{"compound": "Ta,N-codoped polar orthorhombic Hf₀.₅Zr₀.₅O₂ (Pca2₁) with Ta on 12.5% of cation sites and N on 6.25% of anion sites", "system": "unstressed, a single quasi-random Hf₁₄Zr₁₄Ta₄O₆₀N₄ supercell, uniform P reversal in which polar and spacer layers trade places", "method": "DFT-PBEsol", "remark": "not checked against measurements", "energy difference between the reversed and initial states at fixed dopant positions [meV per formula unit]": 42.6, "spontaneous polarization Ps (half the switched charge along c) [μC cm⁻²]": 56.9}
{"compound": "HfO₂:(Si,Sn) in the polar Pca2₁ phase, on 3.12% and 3.12% of cation sites respectively", "system": "unstressed, a single quasi-random Hf₃₀SiSnO₆₄ supercell, uniform P reversal in which polar and spacer layers trade places", "method": "DFT (LDA)", "remark": "not checked against measurements", "energy difference between the reversed and initial states at fixed dopant positions [meV per formula unit]": 1.5, "spontaneous polarization Ps (half the switched charge along c) [μC cm⁻²]": 51.3}